{"compound": "La,Ta co-doped antipolar orthorhombic Pbca HfO₂ with 6.25% La and 6.25% Ta on the cation sites", "system": "cell and ions relaxed to zero stress, single Hf₂₈La₂Ta₂O₆₄ SQS cell", "method": "r2SCAN+rVV10", "remark": "not checked against measurements", "shortest cell edge in the pseudocubic setting [Å]": 5.032, "intermediate pseudocubic lattice parameter [Å]": 5.083, "long-axis lattice parameter of the pseudocubic cell [Å]": 5.238}
{"compound": "P42/nmc polymorph of HfO₂ with an overall cation-site Al occupancy of 6.25%, a compensating O-site vacancy fraction of 1.56% and the dopants ordered to fill contiguous cation planes one at a time, perpendicular to the polar polymorph's c axis", "system": "σ = 0, Hf₃₀Al₂O₆₃ supercell", "method": "r²SCAN", "remark": "not checked against measurements; the tetragonal cell is distorted, and is tetragonal only on average", "shortest cell edge in the pseudocubic setting [Å]": 5.053, "intermediate pseudocubic lattice parameter [Å]": 5.076, "long-axis lattice parameter of the pseudocubic cell [Å]": 5.172}
{"compound": "Hf₀.₅Zr₀.₅O₂ + 12.5 at.% Sb (cation basis), orthorhombic Pbca, antipolar, with 3.12% of O sites empty to balance the dopant charge", "system": "cell and ions relaxed to zero stress, single Hf₁₄Zr₁₄Sb₄O₆₂ SQS cell", "method": "DFT-LDA", "remark": "not checked against measurements", "shortest cell edge in the pseudocubic setting [Å]": 5.020, "intermediate pseudocubic lattice parameter [Å]": 5.069, "long-axis lattice parameter of the pseudocubic cell [Å]": 5.203}
{"compound": "antipolar orthorhombic (Pbca) Hf₀.₅Zr₀.₅O₂ doped with 6.25 cat.% Ge", "system": "film constrained in plane to the (001) net of the polar phase, biaxially strained by -1%, own lowest-energy orientation, alloy modeled by one Hf₁₅Zr₁₅Ge₂O₆₄ SQS", "method": "GGA-PBEsol", "remark": "not checked against measurements", "shortest cell edge in the pseudocubic setting [Å]": 4.964, "intermediate pseudocubic lattice parameter [Å]": 5.055, "long-axis lattice parameter of the pseudocubic cell [Å]": 5.214}
{"compound": "vacancy-compensated Ba-doped HfO₂ (monoclinic, P21/c) with 3.12% Ba on cation sites and 1.56% vacancies on O sites", "system": "film constrained in plane to the (001) net of the polar phase, biaxially strained by +1%, own lowest-energy orientation, alloy modeled by one Hf₃₁BaO₆₃ SQS", "method": "GGA-PBEsol", "remark": "not checked against measurements", "shortest cell edge in the pseudocubic setting [Å]": 5.071, "intermediate pseudocubic lattice parameter [Å]": 5.232, "long-axis lattice parameter of the pseudocubic cell [Å]": 5.301}
{"compound": "tetragonal P42/nmc HfO₂ with Lu and Ta substituting 3.12% and 3.12% of the cations, respectively", "system": "cell and ions relaxed to zero stress, single Hf₃₀LuTaO₆₄ SQS cell", "method": "r²SCAN", "remark": "not checked against measurements; the tetragonal cell has distorted in this method", "shortest cell edge in the pseudocubic setting [Å]": 5.069, "intermediate pseudocubic lattice parameter [Å]": 5.088, "long-axis lattice parameter of the pseudocubic cell [Å]": 5.202}
{"compound": "P42/nmc tetragonal ZrO₂, Sr on 3.12% of cation sites, compensating O vacancies on 1.56% of O sites", "system": "film constrained in plane to the (001) net of the polar phase, biaxially strained by -1%, own lowest-energy orientation, alloy modeled by one Zr₃₁SrO₆₃ SQS", "method": "GGA-PBEsol", "remark": "not checked against measurements", "shortest cell edge in the pseudocubic setting [Å]": 5.005, "intermediate pseudocubic lattice parameter [Å]": 5.106, "long-axis lattice parameter of the pseudocubic cell [Å]": 5.214}
{"compound": "P42/nmc tetragonal Hf₀.₅Zr₀.₅O₂, Al on 6.25% of cation sites, compensating O vacancies on 1.56% of O sites", "system": "film constrained in plane to the (001) net of the polar phase, biaxially strained by +1%, own lowest-energy orientation, alloy modeled by one Hf₁₅Zr₁₅Al₂O₆₃ SQS", "method": "GGA-PBEsol", "remark": "not checked against measurements; the tetragonal cell is distorted, and is tetragonal only on average", "shortest cell edge in the pseudocubic setting [Å]": 5.055, "intermediate pseudocubic lattice parameter [Å]": 5.065, "long-axis lattice parameter of the pseudocubic cell [Å]": 5.283}
{"compound": "vacancy-compensated La-doped ZrO₂ (monoclinic, P21/c) with 6.25% La on cation sites and 1.56% vacancies on O sites", "system": "film constrained in plane to the (001) net of the polar phase, biaxially strained by +2%, own lowest-energy orientation, alloy modeled by one Zr₃₀La₂O₆₃ SQS", "method": "DFT-LDA", "remark": "not checked against measurements", "shortest cell edge in the pseudocubic setting [Å]": 5.138, "intermediate pseudocubic lattice parameter [Å]": 5.142, "long-axis lattice parameter of the pseudocubic cell [Å]": 5.344}
{"compound": "tetragonal (P42/nmc) Hf0.5Zr0.5O2 with Gd on 6.25% of the cation sites and compensating vacancies on 1.56% of the O sites", "system": "clamped to the polar phase's (001) plane at 0% biaxial strain, in its own lowest orientation, one quasi-random Hf15Zr15Gd2O63 cell", "method": "GGA-PBEsol", "remark": "not checked against measurements", "shortest cell edge in the pseudocubic setting [Å]": 5.053, "intermediate pseudocubic lattice parameter [Å]": 5.094, "long-axis lattice parameter of the pseudocubic cell [Å]": 5.259}
{"compound": "antipolar orthorhombic (Pbca) HfO₂ doped with 6.25 cat.% Ce", "system": "film constrained in plane to the (111) net of the polar phase, biaxially strained by -3%, own lowest-energy orientation, alloy modeled by one Hf₃₀Ce₂O₆₄ SQS", "method": "DFT-LDA", "remark": "not checked against measurements", "shortest cell edge in the pseudocubic setting [Å]": 4.936, "intermediate pseudocubic lattice parameter [Å]": 4.974, "long-axis lattice parameter of the pseudocubic cell [Å]": 5.133}
{"compound": "vacancy-compensated Gd-doped ZrO₂ (monoclinic, P21/c) with 6.25% Gd on cation sites and 1.56% vacancies on O sites", "system": "film constrained in plane to the (001) net of the polar phase, biaxially strained by -1%, own lowest-energy orientation, alloy modeled by one Zr₃₀Gd₂O₆₃ SQS", "method": "DFT-LDA", "remark": "not checked against measurements", "shortest cell edge in the pseudocubic setting [Å]": 4.992, "intermediate pseudocubic lattice parameter [Å]": 5.164, "long-axis lattice parameter of the pseudocubic cell [Å]": 5.320}
{"compound": "P21/c-phase ZrO₂ with an uncompensated oxygen-vacancy concentration of 1.56% of oxygen sites", "system": "epitaxially constrained to the polar phase's -2% biaxially strained (001) plane, in its own most stable orientation, Zr₃₂O₆₃ cell", "method": "DFT-LDA", "remark": "not checked against measurements", "shortest cell edge in the pseudocubic setting [Å]": 4.916, "intermediate pseudocubic lattice parameter [Å]": 5.108, "long-axis lattice parameter of the pseudocubic cell [Å]": 5.305}
{"compound": "tetragonal (P42/nmc) ZrO₂ doped with Si on 3.12% of the cation sites, plus uncompensated vacancies on 3.12% of the O sites", "system": "cell and ions relaxed to zero stress, single Zr₃₁SiO₆₂ SQS cell", "method": "HSE", "remark": "not checked against measurements", "shortest cell edge in the pseudocubic setting [Å]": 5.063, "intermediate pseudocubic lattice parameter [Å]": 5.064, "long-axis lattice parameter of the pseudocubic cell [Å]": 5.169}
{"compound": "P42/nmc tetragonal ZrO₂, Ba on 3.12% of cation sites, compensating O vacancies on 1.56% of O sites", "system": "film constrained in plane to the (111) net of the polar phase, biaxially strained by -1%, own lowest-energy orientation, alloy modeled by one Zr₃₁BaO₆₃ SQS", "method": "r2SCAN+rVV10", "remark": "not checked against measurements", "shortest cell edge in the pseudocubic setting [Å]": 5.100, "intermediate pseudocubic lattice parameter [Å]": 5.104, "long-axis lattice parameter of the pseudocubic cell [Å]": 5.216}
{"compound": "monoclinic (P21/c) Hf0.5Zr0.5O2 with Fe on 12.5% of the cation sites and compensating vacancies on 3.12% of the O sites", "system": "stress-free, one quasi-random Hf14Zr14Fe4O62 cell", "method": "r2SCAN+rVV10", "remark": "not checked against measurements", "shortest cell edge in the pseudocubic setting [Å]": 5.104, "intermediate pseudocubic lattice parameter [Å]": 5.161, "long-axis lattice parameter of the pseudocubic cell [Å]": 5.289}